Calculated properties

melt-quenched amorphous Al42.86O42.86N14.29, carbon dopant on a nitrogen site / DFT-HSE06 (remark: this method failed its lab check in oxides; a learned potential made the glass) / σ of ε(+2/+1) − E_VBM over sites: 0.47 eV / σ of ε(+1/0) − E_VBM over sites: 0.88 eV / σ of ε(0/-1) − E_VBM over sites: 0.23 eV / σ of ε(+2/0) − E_VBM over sites: 0.55 eV / σ of ε(+1/-1) − E_VBM over sites: 0.49 eV